Calculated properties

| Crystal | Space group | Case | Functional | Remark | Result | expt. |
|---|---|---|---|---|---|---|
| Li2MgSc4Ge2Si6O24 | P-1 | - | DFT (r2SCAN) | - | B0 76 GPa | - |
| LuAlO3 | P63/mmc | - | hybrid DFT (HSE06) | - | calculated lowest direct bandgap 5.66 eV; calculated Eg^SOC 5.26 eV; ρ 7.33 g/cm3; E_hull (compound itself excluded from the hull) 84 meV/atom | LuAlO3 (perovskite, Pnma): density = 8.3 g/cm³ (single crystal, Ce-activated) |
| SrTh3Si8 | P6/mmm, no. 191 | - | DFT (r2SCAN) | - | B0 96 GPa | - |
| Fe2CoNi5 | I4/mmm, no. 139 | - | DFT (PBEsol) | - | electrical resistivity due to phonon scattering at 300 K along the least resistive direction 1.99 μΩ-cm; average transport spin polarization P (phonon scattering only) 92 %; absolute value of the average spin polarisation of the phonon-limited current 92 %; largest phonon-limited transport spin polarisation along any direction 93 % | - |
| InTa3Se6 | P-62m, no. 189 | - | DFT (PBEsol) | - | B0 36 GPa | - |
| PbCu2O2 | C2/c | - | r2SCAN+U | - | B0 57 GPa | - |
| zinc silicate | Pbca, no. 61 | - | hybrid DFT (HSE06) | - | calculated lowest direct bandgap 4.61 eV; ρ 4.53 g/cm3; E_hull (compound itself excluded from the hull) 54 meV/atom | Zn2SiO4 (willemite, R-3): band gap = 5.4 eV, density = 4 g/cm³ |
| GaTh3N5 | P4/ncc, no. 130 | - | r2SCANh | - | static dielectric constant 53.3 | - |
| Be7SiN6 | Pmm2 | (010) surface | DFT (r2SCAN) | may be polar | specific surface energy 2.98 J m⁻² | - |
| CdTiSnS4Cl2 | P3m1 | (10-19) surface | r2SCAN+rVV10 | - | specific surface energy 0.31 J m⁻² | - |
| ordered CdSe0.75S0.25 | I-42m, no. 121 | - | Boltzmann equation in r2SCAN | - | relative coherence contribution to the lattice thermal conductivity at 300 K (BTE, r2SCAN) 1.65 %; κL anisotropy (max/min) at 300 K from the r²SCAN phonon BTE 1.02; 300 K lattice thermal conductivity (LTC) in the lowest-κ direction from r2SCAN Boltzmann transport calculations 7.43 W/(m K); mean relative phonon linewidth at 300 K (r2SCAN) 2.6 %; κl,avg (300 K, phonon BTE, r2SCAN) 7.51 W/(m K) | - |
| Mn3VS4 | Pm-3m, no. 221 | - | r2SCAN+rVV10 | - | mean atomic volume 16.7 Å3/atom | - |
| Ca5Sm2Rh | P21/m | (001) surface | DFT (PBEsol) | - | specific surface energy 0.54 J m⁻² | - |
| Nb3W2S10 | P-3m1, no. 164 | - | DFT (r2SCAN) | - | mean atomic volume 19.9 Å3/atom | - |
| LiYH4 | I41/a, no. 88 | (213) slab | DFT (r2SCAN) | - | specific surface energy 0.70 J m⁻² | - |
| MgNi2V2O8 | Cmce | - | DFT (r2SCAN) | - | elastic shear modulus 72 GPa; Young's modulus 185 GPa | - |
| Sc5SiSe4 | I4/m, no. 87 | (310) slab | DFT (r2SCAN) | - | specific surface energy 0.63 J m⁻² | - |
| HgNiMn2O6 | R-3 | - | r2SCAN+U | - | E_f -1.44 eV per atom | - |
| TlGa2I3 | P21/m | - | HSE06, on the structure from r2SCAN+rVV10, of the electrons alone, at long wavelengths | - | HSE06-calculated refractive-index anisotropy Δn 0.101; n (HSE06) 2.728 | - |
| Ni3BeZn2 | P4/mmm, no. 123 | - | DFT (r2SCAN) | - | ρ 8.25 g/cm3; E_hull (compound itself excluded from the hull) 6 meV/atom; atomization energy per atom 3.77 eV per atom; Fermi-level density of states 0.31 per eV per atom | - |
| molybdenum oxide tetrafluoride | P4/n, no. 85 | gap: G0W0 | G0W0@r2SCAN | - | calculated smallest direct gap from G₀W₀, neglecting the electron–hole interaction 7.32 eV | - |
| Dy2PbN | P63/mmc | - | DFT (r2SCAN) | - | unscreened plasma frequency ωp from the r²SCAN functional 3.94 eV; line resistivity at 8 nm linewidth and 300 K (square cross-section, r2SCAN) 33.4 μΩ-cm; phonon contribution to the resistivity at 77 K (Ziman formula, r2SCAN meta-GGA) 4.56 μΩ-cm; τ_Drude (300 K, r2SCAN) 12.0 fs; temperature coefficient of the phonon-limited resistivity at 300 K in r2SCAN 0.368 % per K; resistivity ratio of the least conductive to the most conductive direction at the r2SCAN level 5.97 | - |
| Ca5Hg6O11 | Cmcm, no. 63 | - | r2SCAN0 | - | E_f -1.68 eV per atom | - |
| ordered Ga0.5Al1.5O3 | Cm, no. 8 | temperature: 300, grain: 20 | DFT (PBEsol) | - | c-axis lattice thermal conductivity at 300 K (BTE, PBEsol) 21.04 W/(m K) | - |